{"formula": "ZrAu", "sg": "P4/nmm", "case": "palladium substituting for gold, 1 in 16", "xc": "HSE", "remark": "doubtful: it includes the strain energy of another functional's geometry", "substitution energy [eV]": -0.38}